{"compound": "PbSnTe2", "space_group": "P4/mmm", "system": "(110) facet, 6.4 Å film", "method": "r²SCAN", "E_vac − E_CBM [eV]": 3.29}
{"compound": "MoTe4W", "space_group": "Cm", "system": "sheet, 2 layers", "method": "PBE+D3(BJ)", "remark": "doubtful", "E_vac − E_CBM [eV]": 3.73}
{"compound": "orthorhombic perovskite GeMgO3", "system": "(001) facet, 5.0 Å film", "method": "GGA-PBEsol", "E_vac − E_CBM [eV]": 3.91}
{"compound": "Ga2SeTe", "space_group": "R3m", "system": "sheet, 3 layers", "method": "PBE+D3(BJ)", "remark": "doubtful", "E_vac − E_CBM [eV]": 4.84}
{"compound": "C2SiTi", "space_group": "P3m1", "system": "(11-20) facet, 9.7 Å film", "method": "GGA-PBE", "E_vac − E_CBM [eV]": 3.27}
{"compound": "Pb3STe2", "space_group": "I4/mmm", "system": "(100) facet, 11.1 Å film", "method": "DFT-LDA", "E_vac − E_CBM [eV]": 4.47}
{"compound": "In2SSe", "space_group": "P63mc", "system": "sheet, 1 layer", "method": "DFT-LDA", "remark": "doubtful", "E_vac − E_CBM [eV]": 4.67}
{"compound": "CdMgSSe", "space_group": "R3m", "system": "(11-20) facet, 6.2 Å film", "method": "HSE06@PBE", "E_vac − E_CBM [eV]": 3.43}
{"compound": "LuAgSe2", "space_group": "P212121", "system": "(001) surface, 6.7 Å film", "method": "HSE06@PBE", "E_vac − E_CBM [eV]": 3.48}
{"compound": "SnSi2Ge3", "space_group": "I-4m2", "system": "(100) surface, 8.1 Å film, hydrogen-capped", "method": "HSE", "E_vac − E_CBM [eV]": 3.22}
{"compound": "Zn5Se2Te3", "space_group": "R3m", "system": "(11-20) surface, 4.3 Å film", "method": "WC", "E_vac − E_CBM [eV]": 2.86}
{"compound": "SnPtS2Se2", "space_group": "P2/m", "system": "sheet, 3 layers", "method": "rev-vdW-DF2", "E_vac − E_CBM [eV]": 5.01}